| formula | space group | system | functional | remark | electron band mass [m₀] |
|---|---|---|---|---|---|
| Ruddlesden-Popper SnSr2O4 | I4/mmm | - | HSE06 | - | 0.35 |
| CaC2 | I4/mmm | +1.5% biaxial strain in the (001) plane | optB88-vdW | - | 0.46 |
| ZrPbO3 | R-3 | +0.5% uniaxial strain along [0001] | r²SCAN | - | 0.99 |
| HgTa2O6 | P42/mnm | - | BEEF-vdW | - | 1.10 |
| OF2 | Pnma | - | LDA | - | 2.24 |
| C8H6S2 | P2_1/c | +1.5% uniaxial strain along [001] | PBEsol+D3(BJ) | - | 2.94 |
| C8H4Cr2Te8P2 | Cmce | - | LDA+U | doubtful | 0.62 |
| Pb2TiCaO6 | F-43m | - | PBEsol | - | 0.37 |
| BiAsSe3 | P21/m | - | TASK | - | 0.19 |
| CdZnHgBeS4 | Cm | - | BEEF-vdW | - | 0.16 |
| CsHSe | P21/m | - | r²SCAN | - | 0.38 |
| Cu4P3S4 | P-1 | on the lattice of Cu4P3Se4 | r²SCAN | - | 0.54 |
| TiMgO3 perovskite | Pnma | - | PBEsol | - | 0.90 |
| C10H6Se2 | P-1 | at 0.5 GPa | HSE06+D3 | - | 1.31 |
| Pb6S5Se | C2/m | - | r²SCAN | doubtful | 0.17 |
| ZrSiC2 | P3m1 | -0.75% biaxial strain in the (0001) plane | r²SCAN | - | 0.32 |